| Formula | Space group | Case | Theory | Remark | min. optical phonon freq. at Γ (imag. as negative) [cm⁻¹] |
|---|---|---|---|---|---|
| HfCr3N4 | Pm-3m | - | MACE-MPA-0 (machine-learned potential) | not the ground state | 102.9 |
| Li6CoMnN4 | I222 | - | WC | doubtful | 116.4 |
| TaSTe | - | sheet, +1% biaxial strain in its plane | SevenNet-0 (machine-learned potential) | - | 75.42 |
| tetragonal Ba3Sc2S6 | I4/mmm | - | PET-OMAD-S (machine-learned potential) | - | 43.32 |
| trigonal BiLuO3 | P3m1 | - | PBE+D3 | - | 74.24 |
| B2 CoFe | - | uniaxial [110] strain of -2% | PBE | - | 236.0 |
| tetragonal LaMnMg2 | P4/mmm | - | MACE-MPA-0 (machine-learned potential) | - | 61.35 |
| antifluorite Mg2Sn | Fm-3m | - | r2SCAN | - | 194.4 |
| In2TeSe | - | sheet | PBEsol+D3(BJ) | - | 32.83 |
| TlI | - | ultrathin sheet, +3% equibiaxial in-plane strain | r2SCAN+rVV10 | - | 19.62 |
| 2H-WTe2 | - | - | rev-vdW-DF2 | - | 22.83 |
| tetragonal YNbO4 | P-4m2 | - | AM05 | - | -195.9 |